First-principles data

formula & symmetry & theory & electron DOS mass m$_{de}$ [m0] & effective density of states in the conduction band at 300 K [cm^-3] & spacing of the two lowest conduction bands in the spin channel of the CBM [eV] & effective mass of holes [m0] & hole density-of-states effective mass [m0] & effective density of states in the valence band at 300 K [cm^-3] \\
\hline
Tl$_{3}$MnBr$_{6}$ & P$\bar{1}$ & r2SCAN+U+rVV10 & 1.1 & 2.8e+19 & 0.02 & 2.4 & 3.3 & 1.5e+20 \\